Calculated properties

rVV10 gives VMoNbS₆ in Cm ((001)-plane biaxial strain: +2%) (remark: without LO-TO splitting) a highest zone-center phonon of 383 cm-1.
optB86b-vdW predicts that Ba₃LaO₄ in I4/mmm has a density of states within about 0.2 eV of the Fermi level of 0.242 states/eV per atom.
WC predicts that Sr2MnSnO6 in I4/m (+2.4% biaxial strain in the (001) plane, other dimensions held) has a largest spin moment on one atom of 2.664 μB.
DFT-HSE06 predicts that In₂GaAl₃Sb₆ in C222 has a calculated smallest direct gap of 1.205 eV.